Calculated properties

Task: estimate the optB88-vdW//rev-vdW-DF2 result for *CH3CH2CH2CH → *CH3CH2CH2C + *H on C54-TiSi2(111) (Si-terminated) (remark: the same calculation in rev-vdW-DF2 missed its lab check).
Answer: activation barrier from the adsorbed reactant 0.61 eV

Q: What does RPBE//rev-vdW-DF2 give for Rh(CH2CHCH2)(CH2CHCH)* → Rh(CH2CHCH2)* + CH2CHCH* on Si-terminated RhSi(011) (MnP type, lattice parameters b < a < c) (remark: the saddle has no imaginary mode on a rigid slab; the barrier may be too low, as DFT didn't follow the whole path)?
A: The activation barrier from the adsorbed reactant is 0.19 eV.

Task: estimate the optB88-vdW//rev-vdW-DF2 result for the dissociation of adsorbed AlH(CH3)I into adsorbed AlHI and CH3 on the Al-terminated Al3Ti(110) surface (remark: the same calculation in rev-vdW-DF2 missed its lab check; the top lies below the separated reactants or products).
Answer: activation barrier from the adsorbed reactant 0.40 eV and energy of the transition state relative to the gas-phase reactant -1.49 eV

Task: estimate the r²SCAN+rVV10//rev-vdW-DF2 result for the decomposition of chemisorbed or physisorbed CoH(PF3) to surface-bound Co(PF3) and H on Co/Si-terminated CoSi(100) (remark: the same calculation in rev-vdW-DF2 missed its lab check; the slab's lower magnetic state isn't used).
Answer: activation barrier from the adsorbed reactant 0.54 eV

Task: estimate the rev-vdW-DF2 result for CHC* → C2* + H* on the Si-terminated tetragonal WSi2(112) surface (remark: this method missed its lab check; a much lower path may exist).
Answer: activation barrier from the adsorbed reactant 1.86 eV

Q: What does optB88-vdW//rev-vdW-DF2 give for HBr* + * → Br* + H* on Si-terminated tetragonal MoSi2(112), with * a surface site (remark: the same calculation in rev-vdW-DF2 missed its lab check)?
A: The activation barrier from the adsorbed reactant is 0.04 eV and the energy of the transition state relative to the gas-phase reactant is -0.30 eV.

Q: What does rev-vdW-DF2 give for the bond scission of adsorbed MoN(CO)2 that gives Mo(CO)2* and N* on molybdenum (110) (remark: this method missed its lab check)?
A: The activation barrier from the adsorbed reactant is 0.75 eV.

Q: What does optB88-vdW//rev-vdW-DF2 give for the reaction SiClF2* → SiClF* + F* on Si-terminated CoSi2(111) (remark: the same calculation in rev-vdW-DF2 missed its lab check)?
A: The activation barrier from the adsorbed reactant is 0.62 eV.